Computed values

According to HSE06-D3//r2SCAN+rVV10, GaEt3 adsorbed on chlorinated monoclinic HfO2(-111), with 2.3 terminal Cl and 6.9 bridging Cl per nm² (molecularly adsorbed at 0.76 per nm²) (remark: not checked against measurements) has an adsorption energy (negative if bound) of -0.87 eV.
At the RPA+rSE@PBEsol//r2SCAN+rVV10 level, H₂S on Si-H- and NH-terminated β-Si₃N₄(0001) (6.0 and 6.0 per nm², respectively) (molecularly adsorbed at 0.67 per nm²) (remark: not checked against measurements) shows an adsorption energy (negative if bound) of -0.25 eV.
According to HSE06-D3//r2SCAN+rVV10, EtSH adsorbed on amorphous SiO2 with 4.1 F per nm² (molecularly adsorbed at 0.69 per nm²) (remark: not checked against measurements; one small patch, and a learned potential made the glass; the surface is metastable, as it has a lower form) has an adsorption energy (negative if bound) of -0.53 eV.
At the ωB97M-V//r2SCAN+rVV10 level, SiH₄/hydroxylated wz-ZnO(0001) with a bridging OH coverage of 5.6 nm⁻² (molecularly adsorbed at 0.92 per nm²) (remark: not checked against measurements; the slab has an unscreened polarization field; at best metastable, as a reacted form is lower in r2SCAN+rVV10; a bond of the surface opens) shows an adsorption energy (negative if bound) of -0.63 eV.
At the r2SCAN+rVV10 level, AlCl₃ on the fluorinated α-Al₂O₃ (0001) face with 5.1 on-top F and 5.1 bridging F per square nanometre (molecularly adsorbed at 0.73 per nm²) (remark: not checked against measurements; counts from the monomer, though the vapour can be largely dimers) shows an adsorption energy (negative if bound) of -1.60 eV.
According to RPBE//rev-vdW-DF2, SiF4 adsorbed on Ru(0001) (remark: the same calculation in rev-vdW-DF2 missed its lab check) has an adsorption energy E_ads (negative = bound) of 0.13 eV and a formation energy relative to HF(g), SiH₄(g) and H₂(g) of -4.50 eV.
At the rev-vdW-DF2 level, atomic I adsorbed on Al-terminated Al3Ta(110) (remark: this method missed its lab check) shows an adsorption energy E_ads (negative = bound) of -2.90 eV and a formation energy referenced to gas-phase HI and H₂ of -1.77 eV.
At the rev-vdW-DF2 level, butanal adsorbed on Mo(110), with half a layer of O in threefold hollows (2×1) (molecularly adsorbed at 0.89 per nm²) (remark: not checked against measurements) shows an adsorption energy (negative if bound) of -1.45 eV.
At the RPBE-D3//r2SCAN+rVV10 level, acetylacetone (enol) adsorbed on Si(100)-(2×1), with one Cl on each dimer atom (molecularly adsorbed at 0.85 per nm²) (remark: not checked against measurements) shows an adsorption energy (negative if bound) of -0.35 eV.
At the rev-vdW-DF2 level, SiI₃CH₃/C49-TiSi₂(021) (Si-terminated, a < c < b) (remark: this method missed its lab check) shows an adsorption energy E_ads (negative = bound) of -0.59 eV and an energy of formation from CH₄(g), SiH₄(g), HI(g) and H₂(g) of -2.55 eV.
At the HSE06-D3//r2SCAN+rVV10 level, HCl adsorbed on fluorinated anatase TiO2(001), with 4.7 terminal F per nm² (molecularly adsorbed at 0.78 per nm²) (remark: not checked against measurements; the real surface's reconstruction is left out) shows an adsorption energy (negative if bound) of -0.29 eV.